| Compound | Symmetry | Method | Relative energy vs. the P4̄m2 polymorph [meV atom⁻¹] |
|---|---|---|---|
| M'-YTaO4 | P2/c | PBEsol | -206.9 |